1. indium arsenide (F-43m, cubic), slip by 1/2[1-10] on the (111) plane, shuffle-type slip, interplanar direction extended by 3%, energy counted with the work against the fixed normal stress: DFT-r2SCAN (remark: not checked against measurements) γ_us (normal and lateral relaxation) 813 mJ/m², fraction of the full slip at which the generalized stacking fault energy peaks, also relaxed laterally 0.5
2. bare (0001) face of ruthenium, reaction Hf(MeCp)2Me(OMe) → C14H19HfO* + H* (by C-H scission; Hf(MeCp)2Me(OMe) = methoxo(methyl)bis(methylcyclopentadienyl)hafnium) at a full inhibitor layer of butanal (bound by butanal → C4H7O* + ½ H2; 3.8 per nm²), less one molecule per cell,, at a gas pressure of 10 Pa, in a 1.57 nm² simulation cell: transition-state theory on rev-vdW-DF2//r2SCAN+rVV10 (remark: not checked against measurements; assumes that the H is carried off; with estimated vibrations) log10(net TOF / s⁻¹) at 150 °C, without competing reactions -4.5, log10(net TOF / s⁻¹) at 250 °C, without competing reactions -4.5, log10(net TOF / s⁻¹) at 350 °C, without competing reactions -4.5
3. O at the coincidence interface of Mo(110) with Ti(0001), one solute atom per 1.05 nm², matched at 15:14 surface cells, rotated by 0.4°, Ti strained by 1.4% and -0.6%: DFT-PBEsol (remark: the same calculation in r2SCAN missed its lab check; an idealized interface, with no sites tried inside the Ti; the partner has distorted; a lower, rearranged form isn't counted) change in Griffith work of interfacial separation per solute atom (Rice-Wang, negative if embrittling), solute on the titanium fracture surface -1.20 eV
4. Ir(111)-(2×2) with 0.25 ML of O in fcc sites, Cl atom (bonded to W; Cl-W 2.31 Å) of intact adsorbed WCl5, adsorbed at an areal density of 0.98/nm²: RPBE ΔSCF on r2SCAN+rVV10 geometries (remark: its lab check passed, but had no case like this; a bond of the surface opens) binding energy E_b of the chlorine 2p3/2 level with respect to the Fermi energy after calibration to one experimental line 197.88 eV
5. wurtzite AlN (P63mc), C on N's site, charge -1, no free-carrier scattering, 1e20 defects/cm³: HSE06 (partly with r2SCAN force constants) + T-matrix and Boltzmann transport (remark: the same calculation in r2SCAN missed its lab check on dopants that give free carriers; the defect's scattering is probably a little low; the change in the bonds probably reaches beyond the atoms calculated) mean phonon-defect scattering rate τ⁻¹ at 2 THz from the force-constant perturbation V_K alone 0.047 ns⁻¹, mean phonon-defect scattering rate τ⁻¹ at 3 THz from the force-constant perturbation V_K alone 0.30 ns⁻¹, mean phonon-defect scattering rate τ⁻¹ at 4 THz from the force-constant perturbation V_K alone 1.1 ns⁻¹, mean phonon-defect scattering rate τ⁻¹ at 6 THz from the force-constant perturbation V_K alone 11 ns⁻¹, mean phonon-defect scattering rate τ⁻¹ at 8 THz from the force-constant perturbation V_K alone 28 ns⁻¹, mean phonon-defect scattering rate τ⁻¹ at 12 THz from the force-constant perturbation V_K alone 12 ns⁻¹
6. amorphous Ga2O3, O atom (neighbours Ga at 1.85 Å (which has 3 O), Ga at 1.87 Å (5 O), Ga at 1.99 Å (6 O); 2.9 Å from the defect) at an O vacancy holding one H (charge 0; as H on metal; the missing O was bonded to 3 Ga; nearest metals Ga at 1.6 Å, Ga at 1.8 Å, Ga at 2.0 Å, Ga at 3.2 Å and Ga at 3.4 Å): DFT-r2SCAN (remark: a learned potential made the glass; this form is never the stable one in HSE06) N_s↑ − N_s↓ in the atom's PAW sphere 0.006 electrons, l = 1 projected spin population in the atom's PAW augmentation sphere 0.062 electrons
7. a free-standing (100) film of 6 cation layers cut from brookite (Pbca) TiO2, indexed on a 9.2 × 5.4 × 5.1 Å cell, at +2% biaxial strain, bare: r2SCAN on r2SCAN+rVV10 geometries (remark: not checked against measurements; these methods wrongly put other TiO2 phases below rutile) energy relative to the bulk rutile (P42/mnm) phase without strain 287.1 meV per cation, energy of the equally strained crystal that it was cut from relative to the bulk rutile (P42/mnm) phase without strain -10.7 meV per cation
8. amorphous mixed oxide of indium, gallium and zinc in the atomic proportions 2:1:3, Zn atom (bonded to 4 O; 3.55 Å from the defect) at an O vacancy holding one H (charge -1; as H on metal; the missing O was bonded to 1 In, 2 Ga and 1 Zn; nearest metals Ga at 1.3 Å, In at 1.7 Å, Zn at 2.7 Å, Ga at 3.1 Å and Zn at 3.3 Å): HSE06 on r2SCAN geometries (remark: such values missed their lab check; a learned potential made the glass; metals trap two of the electrons, and in HSE06 such forms are almost never as stable as charge +1; the sign means little, as η is near 1) ⁶⁷Zn C_Q 12.8 MHz
9. bcc Mo(110) with 3.6 × 10¹⁴ atoms/cm² of randomly deposited Cl after a post-deposition anneal, averaged over 2 independent structures, in-plane cell area 112 Å²: PBEsol + Boltzmann transport (remark: the same calculation in r2SCAN missed its lab check) diffusivity of surface scattering, 1 - p (0 if perfectly specular) 0.531, (ρ_film − ρ_0)·t/2 for a thick film with two identical surfaces, averaged over current directions 5.44 μΩ cm nm, resistivity size-effect coefficient per surface, Δρ × t, thick-film limit, transport along [001] 5.73 μΩ cm nm, resistivity size-effect coefficient per surface, Δρ × t, thick-film limit, transport along [1-10] 5.16 μΩ cm nm
10. amorphous InGaZnO4 of low density (5.53 g/cm³), O atom (neighbours Ga at 1.81 Å (which has 4 O), Zn at 1.90 Å (4 O), Zn at 1.93 Å (4 O); 3.65 Å from the defect) at an O vacancy holding one H (charge 0; as H on metal; the missing O was bonded to 1 In, 2 Ga and 1 Zn; nearest metals Ga at 1.8 Å, In at 2.5 Å, Ga at 2.6 Å, Zn at 2.6 Å and Zn at 3.3 Å): HSE06 on r2SCAN geometries (remark: a learned potential made the glass; it may ionize in a larger cell; this form is never the stable one in HSE06) N_s↑ − N_s↓ in the atom's PAW sphere 0.007 electrons, l = 1 projected spin population in the atom's PAW augmentation sphere 0.050 electrons
11. the gas-phase silylation RhCl(PF3)2 + SiH2Cl2 → Rh(SiHCl2)(PF3)2 + HCl: PBE0-D3(BJ)//ωB97X-D3(BJ) (remark: not checked against measurements) ΔH_rxn at 298 K 16.5 kJ/mol
12. amorphous Zn2SiO4, reaction Zn-O + H2O → Zn-OH + H-O of one molecule with one Zn-O bond, at the bond with the lowest transition state found: rev-vdW-DF2 on r2SCAN+rVV10 geometries (remark: barely checked against measurements; a learned potential made the glass; probably about 0.2 eV too low, to judge by coupled cluster on molecules; the search is unsure in glasses with a metal; the molecule may have easier ways to react; the attacked bond doesn't fully break; includes the molecule's move from another atom, where it may react more easily) energy barrier relative to the most stable pre-reaction complex at the bond 0.34 eV
13. polar orthorhombic Hf0.5Zr0.5O2 (space group 29) with cation-site La at 6.25% and compensating O vacancies on 1.56% of the O sublattice, ε = +1% (biaxial), (111) film, Hf15Zr15La2O63 SQS supercell, uniform P reversal along the tetragonal-mediated path: DFT-r2SCAN (remark: the same calculation in r2SCAN+rVV10 missed its lab check; the tetragonal structure is no minimum here, so the path may pass by others; real films switch at far lower fields) intrinsic coercive field from max. dE/dP along the path, forward switching 9.3 MV/cm, intrinsic coercive field from the maximum slope of the switching path, backward 5.9 MV/cm
14. gaseous ZrO, name: zirconium monoxide: PBE0-D3(BJ)//ωB97X-D3(BJ) (remark: not checked against measurements; a ground state's spin is unsure; not a one-electron transition, so may not be a spectrum's first strong band) first vertical ionization energy 6.73 eV
15. CH3/RuAl(110), clean surface, molecular adsorbate, areal density 1.00 nm⁻²: vdW-DF2 (remark: the same calculation in r2SCAN+rVV10 missed its lab check) E_slab+ads − E_slab − E_ads,free -1.41 eV
16. amorphous oxide of In and Ga in the atomic ratio 1:5, Ga atom (bonded to 4 O; 3.16 Å from the defect) at an O vacancy (charge +2; the missing O was bonded to 3 Ga; nearest metals Ga at 1.7 Å, Ga at 2.1 Å, Ga at 2.2 Å, Ga at 2.4 Å and Ga at 3.2 Å): LAK on r2SCAN geometries (remark: such values missed their lab check; a learned potential made the glass; the sign means little, as η is near 1) ⁷¹Ga quadrupole coupling C_Q (eQV_zz/h) 34.8 MHz